Simulation summary

Compound  Space group  System  Method  Remark  Direction-averaged hole mass mh (harmonic mean) [m_0]
cinnabar-type HgO  -  (10-10) biaxial strain, ε = +1.5%  PBEsol+D3  doubtful  1.877
IrZnCsCl6  #149  -  HLE17  doubtful  4.031